DFT results

| Crystal | Symmetry | System | Theory | Remark | Result |
|---|---|---|---|---|---|
| LaLuY2O6 | Pm | -2% uniaxial strain along [010] | DFT (r2SCAN) | - | elastic strain energy 1.428 meV per atom; axial stress under uniaxial loading (tensile positive) -1.668 GPa |
| tungsten molybdenum silicide (W₂MoSi₆) | C222, #21 | under biaxial strain of -3.6% in the (010) plane | DFT (LDA) | - | elastic strain energy 61.82 meV per atom; average in-plane normal stress (+ tensile, − compressive) -21.78 GPa |
| CuRh₂N₂Cl₂ | R3m, #160 | under biaxial strain of +0.75% in the (112̄0) plane | PET-OMAD-S (machine-learned potential) | - | elastic strain energy 0.904 meV per atom; average in-plane normal stress (+ tensile, − compressive) 1.389 GPa |
| Si₃Ge₂C₃ | Cmm2, #35 | under biaxial strain of +0.75% in the (001) plane | DFT (PBE) | - | elastic strain energy 1.253 meV per atom; average in-plane normal stress (+ tensile, − compressive) 2.018 GPa |
| Zr₇P₄O₈ | P1̄, #2 | uniaxial strain ∥ [010]: +0.5% | DFT (PBEsol) | - | elastic strain energy 0.094 meV per atom; axial stress under uniaxial loading (tensile positive) 0.499 GPa |
| ordered W₀.₅Mo₀.₅O₃ | P4mm, #99 | under biaxial strain of +1% in the (001) plane | DFT (PBE) | - | elastic strain energy 3.358 meV per atom; average in-plane normal stress (+ tensile, − compressive) 3.898 GPa |
| delta-CsPbI3 | Pnma | +3.6% shear strain between [001] and [010] | SevenNet-l3i5 (machine-learned potential) | - | elastic strain energy 0.777 meV per atom; shearing stress (τ) 0.143 GPa |
| CaF2-type CoSi₂ | - | uniaxial strain ∥ [110]: +3% | MACE-MPA-0 (machine-learned potential) | - | elastic strain energy 7.146 meV per atom; axial stress under uniaxial loading (tensile positive) 5.884 GPa |
| niobium titanium carbide (NbTi₃C₄) | Pmmm, #47 | +2.4% (001) biaxial strain, out-of-plane dimension fixed | GFN1-xTB (tight binding) | - | elastic strain energy 20.22 meV per atom; average in-plane normal stress (+ tensile, − compressive) 13.40 GPa |
| ordered MnZr₀.₅Ti₀.₅O₃ | R3, #146 | +1.5% strain along [11̄00], no Poisson relaxation | rigid-ion Morse (force field) | - | elastic strain energy 2.290 meV per atom; axial stress under uniaxial loading (tensile positive) 4.073 GPa |
| Fe₆PtNi intermetallic | P4/mmm, #123 | uniaxial strain ∥ [110]: +1.5% | PET-OMat-S (machine-learned potential) | doubtful: it relaxed to a cell whose proportions differ from the given one's by over 8% | elastic strain energy 0.576 meV per atom; axial stress under uniaxial loading (tensile positive) 0.812 GPa |
| hafnium zirconium tantalum sulfide (HfZrTaS₆) | - | two-dimensional crystal, in-plane strain: +0.75%, biaxial | MACE-MPA-0 (machine-learned potential) | - | elastic strain energy 1.332 meV per atom; avg. in-plane σ_2D (tension > 0) 0.734 N/m |
| tungsten sulfide (WS₂) | P6₃/mmc, #194 | +1% (0001) biaxial strain, out-of-plane dimension fixed | PET-OMat-S+D3(BJ) (machine-learned potential) | - | elastic strain energy 3.004 meV per atom; average in-plane normal stress (+ tensile, − compressive) 2.676 GPa |
| lead tin sulfide (PbSn₄S₅) | I4/mmm, #139 | +2% strain along [110], no Poisson relaxation | DFT (PBEsol) | - | elastic strain energy 4.116 meV per atom; axial stress under uniaxial loading (tensile positive) 2.701 GPa |
| gallium aluminum arsenide (Ga₅AlAs₆) | R3, #146 | +3.6% (0001) biaxial strain, out-of-plane dimension fixed | DFT (PBE) | - | elastic strain energy 28.01 meV per atom; average in-plane normal stress (+ tensile, − compressive) 4.764 GPa |
| InNO4 | P3221 | -1% uniaxial strain along [11-20] | SevenNet-0 (machine-learned potential) | - | elastic strain energy 0.095 meV per atom; axial stress under uniaxial loading (tensile positive) -0.264 GPa |
| BiSbSTe₂ | - | two-dimensional crystal, in-plane strain: -0.5%, biaxial | CHGNet 0.3.0 (machine-learned potential) | - | elastic strain energy 0.111 meV per atom; avg. in-plane σ_2D (tension > 0) -0.113 N/m |
| Li2TaNbO6 | R3 | +3.38% shear strain between [11-20] and [0001] | MACE-MPA-0 (machine-learned potential) | - | elastic strain energy 2.542 meV per atom; shearing stress (τ) 2.218 GPa |
| Au₂Pb intermetallic | Fd3̄m, #227 | under biaxial strain of -2% in the (001) plane | DFT (r2SCAN) | doubtful | elastic strain energy 5.548 meV per atom |
| PbSnSeTe | P4/mmm | +3.6% biaxial strain in the (001) plane | DFT (PBE) | - | elastic strain energy 25.38 meV per atom; average in-plane normal stress (+ tensile, − compressive) 3.310 GPa |
| titanium chromium nitride (Ti₂CrN₃) | Immm, #71 | +3% [100]/[010] shear strain | PET-OMat-S (machine-learned potential) | - | elastic strain energy 2.902 meV per atom; shearing stress (τ) 3.327 GPa |
| Au5Cu3Sn8 | P2/m | +2% uniaxial strain along [001] | PET-MAD-S 1.6 (machine-learned potential) | - | elastic strain energy 2.887 meV per atom; axial stress under uniaxial loading (tensile positive) 2.091 GPa |
| scandium silver bromide (ScAgBr₄) | P2/m, #10 | uniaxial strain ∥ [001]: -0.8% | PET-MAD-S 1.6+D3(BJ) (machine-learned potential) | - | elastic strain energy 0.218 meV per atom; axial stress under uniaxial loading (tensile positive) -0.301 GPa |
| SnHfSiO₆ | P2, #3 | +2% (001) biaxial strain, out-of-plane dimension fixed | DFT (PBE) | doubtful | elastic strain energy 7.568 meV per atom |